At the r²SCAN+rVV10 level, a vacuum-separated ZrO<sub>2</sub> (-111) slab containing 6 cation layers and constructed from the monoclinic structure (space group P21/c) (bare, doped with 1 N for O and 1 F for O per 44 Å² cell, dopants in the outermost cation layer) (remark: not checked against measurements) shows a ΔE<sub>sol</sub> for host + HF + NH<sub>3</sub> → N-doped host + H<sub>2</sub>O of 0.957 eV per N and a doping-induced change in the vacuum level difference (dopant-side surface minus opposite surface) of -0.31 eV.